With r2SCAN+rVV10, we obtain for the reaction Si-O + HBr → Si-Br + H-O of one molecule with one Si-O bond in amorphous SiO2 (at one 1.61 Å bond picked as typical, with the attacked Si bonded to 4 O, and the leaving O to 2 Si at an angle of 158° to the bond) (remark: this method missed its lab check on reaction energies; a learned potential made the glass) a Gibbs energy of reaction Δ_rG (25 °C, all partial pressures 1 bar) of 1.85 eV, a Gibbs energy of reaction Δ_rG (400 °C, all partial pressures 1 bar) of 2.43 eV and a Gibbs energy of reaction Δ_rG (900 °C, all partial pressures 1 bar) of 3.16 eV.

With ωB97M-V/C-PCM//B3LYP-D4, we obtain for the reaction CH3C(O)OOH + GeHF(SiH3)2 → CH3COOH + GeHF(SiH3)(OSiH3) in aqueous solution (solutes in molecular (undissociated) form, 1 M in pure water, implicit solvation only) (remark: checked against only a few measurements) a change in Gibbs energy on reaction at 25 °C of -444.3 kJ/mol.

Calculations on an O atom (neighbours Ga at 1.84 Å (which has 4 O), In at 2.12 Å (5 O), In at 2.13 Å (6 O)) in low-density non-crystalline InGaZnO4 (mass density 4.75 g/cm³) (melt-quench model no. 3, without defects, 1 eV smearing, energy calibration from the experimental ZnO peak position) with LAK with a full core hole on r2SCAN geometries (remark: such values missed their lab check; a learned potential made the glass) yield an O K-edge absorption threshold (taken at a cross-section of 0.25 Mb) of 532.01 eV, an O K-edge XAS centroid (528–548 eV) of 538.21 eV, an energy of the 1st of 2 peaks in the oxygen K-edge X-ray absorption spectrum of 533.9 eV and an E_peak (O K-edge XAS, 2nd of 2 peaks) of 537.8 eV.

Calculations on an adatom of Zr on free-standing monolayer 1T-ZrS2 with r2SCAN+rVV10 (remark: such values missed their lab check) yield a (0/−) thermodynamic transition level above the valence band edge of 1.41 eV, a (0/−) thermodynamic transition level below the conduction band edge of 0.12 eV, a (0/-1) transition level referenced to vacuum of -5.39 eV, a (−/2−) thermodynamic transition level above the valence band edge of 1.75 eV, a (−/2−) thermodynamic transition level below the conduction band edge of -0.21 eV and a (-1/-2) transition level referenced to vacuum of -5.05 eV.

With DFT (LDA), we obtain for Hf0.5Zr0.5O2 in the monoclinic P21/c phase with cation-site fractions of 6.25% La and 3.12% Ge and a compensating O-site vacancy fraction of 1.56% (cell and ions relaxed to zero stress, single Zr15Hf14La2GeO63 SQS cell) (remark: not checked against measurements) a shortest cell edge in the pseudocubic setting of 5.096 Å, a pseudocubic lattice parameter b_pc, with a_pc ≤ b_pc ≤ c_pc of 5.166 Å and a long-axis lattice parameter of the pseudocubic cell of 5.262 Å.

Calculations on the surface reaction Al(C2H5)3(ads) + IrF6(ads) → Al(C2H5)3F(ads) + IrF5(ads) on Al/Ir-terminated IrAl(110) with harmonic transition-state theory on optB88-vdW//rev-vdW-DF2 (remark: the same calculation in rev-vdW-DF2 missed its lab check on barriers; a bond is so stretched that an adsorbate may be little more than its pieces; the barrier may be far too high, as the path may not begin at the reactant's lowest pose; only an estimate, as no saddle converged) yield a log10 of the backward rate constant in site⁻¹ s⁻¹ at 300 °C and unit coverages of -16.7.

With DFT (r2SCAN), we obtain for Co incorporated on the Ge sublattice in ordered Ge0.25Si0.75 (P-4m2) (ordered alloy) (remark: may be far off, from a poor partition) a cobalt Bader net charge at a total defect charge of +1 of -0.67 e and a cobalt Bader net charge at a total defect charge of 0 of -0.53 e.

Calculations on Ba on Hf's site in monoclinic HfO2 (P21/c) (in its lowest form at each charge) with DD-r2SCAN (remark: not checked against measurements) yield a relaxation volume ΔV_rel of the -2 charge state, Fermi energy at the valence band edge of 19.8 Å3, a relaxation volume in charge state -2 with the Fermi level at the conduction band minimum of 17.3 Å3, a gradient of formation energy against tensile biaxial strain, (001) plane, charge -2, p-type limit (E_F at VBM) of -450 meV/% and a dE_f/dε (uniaxial stress ∥ [100], tensile ε > 0, q = -2, E_F = E_VBM) of -199 meV/%.

With transition-state theory on r2SCAN-D4//PBE0-D3(BJ), we obtain for the gas-phase reaction HfCp(NMe2)3 + NH3 → HfCp(NH2)(NMe2)2 + HNMe2 (remark: not checked against measurements; the barrier from the reactants' complex may be much higher) a log10 of the pseudo-first-order rate constant in s⁻¹ at 100 Pa of co-reactant and 200 °C of -1.7, a log10 of the pseudo-first-order rate constant in s⁻¹ at 100 Pa of co-reactant and 300 °C of -1.1 and a log10 of the pseudo-first-order rate constant in s⁻¹ at 100 Pa of co-reactant and 400 °C of -0.6.

With transition-state theory on HSE06-D3(BJ)//r2SCAN+rVV10, we obtain for the reaction [C4H9S]* + Ru(tmm)(CO)3 → [C4H9S]Ru(tmm)(CO)2* + CO (Ru(tmm)(CO)3 = tricarbonyl(trimethylenemethane)ruthenium) at a full inhibitor layer of butanethiol (bound by BuSH + OH* → C4H9S* + H2O; 5.6 per nm²) on Cu2O(100) with a bridging OH density of 5.6 nm⁻², as a model of the native oxide on Cu (1.43 nm² supercell, gas pressure 10 Pa) (remark: not checked against measurements; from a constrained structure, not a true saddle; the final products' energy is unknown; with estimated vibrations) a log10 of the net rate per site in s⁻¹ at 150 °C, for this reaction in the absence of competing ones of -72.1, a log10 of the net rate per site in s⁻¹ at 250 °C, for this reaction in the absence of competing ones of -58.5 and a log10 of the net rate per site in s⁻¹ at 350 °C, for this reaction in the absence of competing ones of -49.2.

Calculations on a Ga atom (bonded to 4 O; to 5 O without the defect; 2.35 Å from the defect) at an O vacancy holding two H (charge +2; as one H on metal and a hydroxyl; the missing O was bonded to 2 In, 1 Ga and 1 Zn; nearest metals In at 2.1 Å, Zn at 2.2 Å, In at 2.2 Å, Ga at 2.4 Å and Ga at 3.7 Å) in amorphous In-Ga-Zn-O (In:Ga:Zn = 10:1:1) with HSE06 on r2SCAN geometries (remark: such values missed their lab check; a learned potential made the glass) yield a C_Q (e²qQ/h) of ⁷¹Ga of 18.3 MHz.

Calculations on gaseous AlMe3(C2H4)⁺ (doublet, cation of: (ethylene)trimethylaluminium) with ωB97X-D3(BJ) yield a Hirshfeld spin pop. per CH3 ligand (max) of 0.75 and a Hirshfeld spin population on the ethylene ligand of 0.01.

With rev-vdW-DF2, we obtain for Ti(CH3CH(CH3)OH)(CH3CH(CH3)O)2(NH) adsorbed on N/Ti-terminated TiN(100) a total net Bader charge summed over the adsorbate atoms of -0.56 e, an adsorbate-induced work function change, one adsorbate per 1.34 nm² of -0.73 eV and a highest adsorbate normal-mode frequency (harmonic approximation) of 3433 cm⁻¹.

Calculations on the elementary step hfac* + NH3* → H(hfac)* + NH2* over Ru(0001) (Hhfac: hexafluoroacetylacetone (enol), hfac: hexafluoroacetylacetonate) with r2SCAN+rVV10//rev-vdW-DF2 (remark: not checked against measurements) yield a reaction energy for separately adsorbed reactants and products of 0.32 eV.

Calculations on SiH4 adsorption on Ni-terminated δ-Ni2Si(100), axes ordered b < a < c with rev-vdW-DF2 (remark: this method missed its lab check) yield an adsorbate binding energy (negative = attractive) of -1.70 eV.

Calculations on a free-standing Hf0.5Zr0.5O2 slab (parent phase: tetragonal P42/nmc, orientation: (001), cation layers: 6) (indexed on a 3.6 × 3.6 × 5.2 Å cell, Hf and Zr in alternate planes, at +1.5% biaxial strain, bare, held to its symmetry) with HSE06 on r2SCAN+rVV10 geometries (remark: this method missed its lab check; keeps its phase only while its symmetry is held; the k-mesh can miss a band edge) yield an ionization energy from the bulk VBM averaged over both surfaces of 8.75 eV.